First-principles data

- monoclinic Ag6YMg in C2/m, no. 12, neutral missing Y atom, 32-atom supercell, elemental reference states: PET-MAD-S 1.6 (machine-learned potential) E_f 2.21 eV
- monoclinic CoPS in P21/c, no. 14, (100) facet, 10.7 Å thick: HISS (remark: doubtful: it includes the strain energy of another functional's geometry) surface energy per unit area 0.82 J m⁻²
- theta-CuAl2: HSE12 near-Fermi-level density of states (DOS, window half-width ≈ 0.4 eV) 0.269 states/eV per atom
- triclinic Zn2Si2Bi3P in P1, no. 1: PET-OMat-S+D3(BJ) (machine-learned potential) V/N 27.0 A^3/atom
- MgZn3Si2O8 in Imm2, neutral O vacancy (next to 1 Mg, 1 Si and 2 Zn), 28-atom cell, from the pure elements: r2SCAN+D4 (remark: doubtful: it includes the strain energy of another functional's geometry) E_f 5.77 eV
- Zr5Se2S2 in C2/m: r2SCAN meta-GGA mean bond length at the Se site for 6-fold coordination 2.809 Å, mean bond length at the S site for 6-fold coordination 2.666 Å
- La2Rh3Ge in P63/mmc, (10-10) surface, 4.9 Å film: r2SCAN meta-GGA surface energy per unit area 1.28 J m⁻²
- tetragonal Al2GaMn in I4/mmm, no. 139, (100) facet, 7.5 Å thick: r2SCAN meta-GGA near-Fermi-level density of states (DOS, window half-width ≈ 0.2 eV) 0.509 states/eV per atom, spin polarization near the Fermi level -22.39 %, maximum local spin moment 3.807 Bohr magnetons